Formula	Space group	Theory	Enthalpy of formation [eV per atom]
SrIn2WTe6	No. 2	r2SCAN meta-GGA	-0.63
AcVGe3	P63/mmc	DFT (PBEsol)	-0.57
CuSi3	No. 166	r2SCAN meta-GGA	0.05
Fe2ScO2F5	No. 14	r²SCAN+U	-2.92
GdBi3O6	C2/c	r²SCAN+rVV10	-1.94
SrMg2H6	No. 123	r2SCAN meta-GGA	-0.41
ordered Ba0.375Sr1.625AlRuO6	No. 160	r2SCAN meta-GGA	-2.60
Ca2TiSe4	Fd-3m	r2SCAN meta-GGA	-1.72
GdCu2InCr8S16	No. 160	r2SCAN meta-GGA	-1.06
Cu2Hg2SiSe5	No. 4	r²SCAN+rVV10	-0.30
Li8Mn3Ge4O15	No. 1	r²SCAN+U	-2.14
Ga2MoO6	No. 2	r²SCAN+U	-2.02
BaCoPtO4	No. 2	r²SCAN+U	-1.61
TiSbO2	No. 26	r²SCAN+U+rVV10	-2.43
Mg2WSe5	No. 58	r²SCAN+rVV10	-0.63
CoGeNS2	Pc	r²SCAN+rVV10	-0.29